DFT results

r²SCAN run on LaAgAl2 (P4/nmm) (remark: doubtful: it includes the strain energy of another functional's geometry) finished: energy of formation = -0.2 eV/atom
GGA-PBEsol run on WC-type zirconium monosulfide (P-6m2) finished: elastic constant C33 = 301.6 GPa, elastic constant C44 = 145.2 GPa, Poisson's ratio (Hill average) = 0.245, longitudinal speed of sound in a polycrystal = 6.881 km/s, transverse speed of sound in a polycrystal = 3.999 km/s, elastic Debye temperature = 510.8 K